| Formula | Case | Functional | Remark | Result |
|---|---|---|---|---|
| initially bare Si(111), with adatoms and rest atoms (2×2), after adsorbing 11.7 Br per nm² | 1.53 nm² cell | r2SCAN+rVV10 | a rebuilt layer, which a real surface needn't reach; from a provisional projection; this coverage is unstable against its neighbours, or a lower structure was missed | initial-state average ICOHP of the back bonds to Si left unbroken, for surface Si that gains 1 added Br neighbors -5.14 eV; mean ICOHP of the intact Si–Si back bonds after modification, for surface Si bonded to 1 added Br -5.43 eV |
| 0.9 O atoms nm⁻² on initially bare CoSi2(111) ending in a Si-Co-Si trilayer | 1.10 nm² cell | r2SCAN+rVV10 | from a provisional projection | average Co-Si back-bond ICOHP before surface modification (bonds that stay intact, surface Co that receives 1 added O) -2.06 eV; ICOHP_avg,after of retained Co–Si back bonds for surface Co coordinated by 1 added O -1.70 eV |